First-principles data

AlB2-type ScB2 (space group P6/mmm), uniaxially strained by -1.5% along [1-100]
functional: PBEsol
remark: without LO-TO splitting
highest phonon wavenumber at q = 0 (without LO–TO splitting): 820 1/cm

1T-HfSe2 (space group P-3m1)
functional: rev-vdW-DF2
remark: without LO-TO splitting
highest phonon wavenumber at q = 0 (without LO–TO splitting): 224 1/cm

CuPt-ordered GaAlAs2 (space group R3m), uniaxially strained by +1.5% along [0001], zero transverse strain
functional: PET-OMat-S+D3(BJ) (machine-learned potential)
remark: without LO-TO splitting
highest phonon wavenumber at q = 0 (without LO–TO splitting): 354 1/cm

famatinite-type Ga3AlAs4, uniaxially strained by +3% along [100]
functional: MACE-MPA-0 (machine-learned potential)
remark: without LO-TO splitting
highest phonon wavenumber at q = 0 (without LO–TO splitting): 324 1/cm

Al1 Lu1 O3 (space group R-3c)
functional: PBEsol
remark: without LO-TO splitting
highest phonon wavenumber at q = 0 (without LO–TO splitting): 762 1/cm

FeAl (space group Pm-3m), +2.4% biaxial strain in the (001) plane
functional: r2SCAN
remark: doubtful; without LO-TO splitting
highest phonon wavenumber at q = 0 (without LO–TO splitting): 376 1/cm

ScAl3O6 (space group Cm)
functional: MACE-MPA-0 (machine-learned potential)
remark: without LO-TO splitting
highest phonon wavenumber at q = 0 (without LO–TO splitting): 792 1/cm

Al2 Ru1 (space group I4/mmm), at a pressure of 12 GPa
functional: PBEsol
remark: without LO-TO splitting
highest phonon wavenumber at q = 0 (without LO–TO splitting): 490 1/cm

Ge1 Hf2 N4 (space group P2_1/m)
functional: PET-OMat-S (machine-learned potential)
remark: without LO-TO splitting
highest phonon wavenumber at q = 0 (without LO–TO splitting): 849 1/cm

Ag1 As1 Cl1 Ga1 (space group I2_12_12_1)
functional: PBE
remark: without LO-TO splitting
highest phonon wavenumber at q = 0 (without LO–TO splitting): 284 1/cm

TaZr2TiO8 (space group C2/m)
functional: MACE-MPA-0 (machine-learned potential)
remark: without LO-TO splitting
highest phonon wavenumber at q = 0 (without LO–TO splitting): 720 1/cm

Ba1 I2 (space group R-3m)
functional: rVV10
remark: without LO-TO splitting
highest phonon wavenumber at q = 0 (without LO–TO splitting): 110 1/cm

Hf1 Pt1 S2 Se2 (space group Pm), strained +3% in shear between [010] and [100]
functional: PBE+D3(BJ)
remark: without LO-TO splitting
highest phonon wavenumber at q = 0 (without LO–TO splitting): 328 1/cm

Au2 Br5 Cs2 I1 (space group Fmm2)
functional: PET-MAD-S 1.6 (machine-learned potential)
remark: without LO-TO splitting
highest phonon wavenumber at q = 0 (without LO–TO splitting): 230 1/cm

Al2 N1 P1 (space group R3m), uniaxially strained by +0.5% along [1-100]
functional: LDA
remark: without LO-TO splitting
highest phonon wavenumber at q = 0 (without LO–TO splitting): 650 1/cm

Ge5Si (space group Imm2), +1% biaxial strain in the (001) plane
functional: r2SCAN
remark: without LO-TO splitting
highest phonon wavenumber at q = 0 (without LO–TO splitting): 389 1/cm